Simulation summary

1. Ti in P6$_{3}$/mmc, V$_\text{Ti}$ migration, self-diffusion: PBEsol on r2SCAN geometries activation energy of diffusion with equilibrium vacancies 2.77 eV
2. NiAl in Pm-3m, Ge migration by the vacancy mechanism, on Al's site, paired with a vacancy of Al, rich limits set by the pure elements or spontaneous vacancies, ignoring other compounds: r2SCAN meta-GGA (remark: this method missed its lab check; an upper bound; diffusion in real samples may be far faster) E$_{a}$ for diffusion, equilibrium c$_{v}$, Ni-rich 2.82 eV, E$_{a}$ for diffusion, equilibrium c$_{v}$, Al-rich 3.88 eV
3. Cu in Fm$\bar{3}$m, vacancy-mediated hafnium diffusion, on Cu's site, paired with a vacancy of Cu: PBEsol on r2SCAN geometries (remark: the same calculation in r2SCAN missed its lab check on differences between solutes) activation energy of diffusion with equilibrium vacancies 1.71 eV, E$_{a}$ for diffusion at constant c$_{v}$ 0.46 eV
4. TaN in P-6m2, Cu migration by the vacancy mechanism, on N's site, paired with a vacancy of N, rich limits set by the pure elements or spontaneous vacancies, ignoring other compounds: optB86b-vdW on r2SCAN geometries (remark: the same calculation in r2SCAN missed its lab check; may not be converged with the cell's size; diffusion in real samples may be far faster) E$_{a}$ for diffusion, equilibrium c$_{v}$, Ta-rich 4.58 eV, E$_{a}$ for diffusion, equilibrium c$_{v}$, N-rich 7.25 eV
5. Al$_{3}$Ti in I4/mmm, vacancy-mediated tin diffusion, on Al's site, paired with a vacancy of Al, rich limits set by the pure elements or spontaneous vacancies, ignoring other compounds: r2SCAN meta-GGA (remark: this method missed its lab check; an upper bound; diffusion in real samples may be far faster) E$_{a}$ for diffusion, equilibrium c$_{v}$, Ti-rich 2.71 eV, E$_{a}$ for diffusion, equilibrium c$_{v}$, Al-rich 3.29 eV
6. Mo$_{2}$C in Pbcn, vacancy-mediated nickel diffusion, on Mo's site, paired with a vacancy of Mo, axes a < c < b, rich limits set by the pure elements or spontaneous vacancies, ignoring other compounds: PBEsol on r2SCAN geometries (remark: the same calculation in r2SCAN missed its lab check; a lower path may be missing; diffusion in real samples may be far faster) E$_{a}$ for diffusion, equilibrium c$_{v}$, Mo-rich 5.34 eV, E$_{a}$ for diffusion, equilibrium c$_{v}$, C-rich 5.03 eV
7. Ta$_{2}$N in P$\bar{3}$1m, vacancy-mediated lithium diffusion, on Ta's site, paired with a vacancy of Ta, rich limits set by the pure elements or spontaneous vacancies, ignoring other compounds: PBEsol on r2SCAN geometries (remark: the same calculation in r2SCAN missed its lab check; diffusion in real samples may be far faster) E$_{a}$ for diffusion, equilibrium c$_{v}$, Ta-rich 6.07 eV, E$_{a}$ for diffusion, equilibrium c$_{v}$, N-rich 4.48 eV
8. HfN in Fm$\bar{3}$m, vacancy-mediated platinum diffusion, on Hf's site, paired with a vacancy of Hf, rich limits set by the pure elements or spontaneous vacancies, ignoring other compounds: RPBE on r2SCAN geometries (remark: the same calculation in r2SCAN missed its lab check; diffusion in real samples may be far faster) E$_{a}$ for diffusion, equilibrium c$_{v}$, Hf-rich 3.44 eV, E$_{a}$ for diffusion, equilibrium c$_{v}$, N-rich 2.67 eV